- Ag2Pd4Al (space group #1): HSE06 (remark: doubtful: it includes the strain energy of another functional's geometry) ΔE_mix vs. R-3 Ag6Al and R-3 Pd6Al -71.44 meV per atom